Calculated properties

Within transition-state theory on r2SCAN+rVV10, the reaction Hhfac → hfac* + H* (by O-H scission, with the H going to the surface's N; Hhfac = hexafluoroacetylacetone (enol)) on bare TiN(100) (1.16 nm² cell, gas at 10 Pa) (remark: this method missed its lab check on sticking probabilities) is found to have an activation energy of the reaction from the adsorbed state, from the local Arrhenius slope at 250 °C of 0.55 eV, a log10(A / s⁻¹) for the reaction from the adsorbed state at 250 °C of 11.9, a decadic logarithm of the rate coefficient in s⁻¹ for reaction out of the adsorbed state at 250 °C of 6.6, a lg(k$_{rev}$/s⁻¹), T = 250 °C of 10.6 and a log10 of the forward turnover frequency in s⁻¹ at 250 °C, neglecting the reverse reaction of 4.2.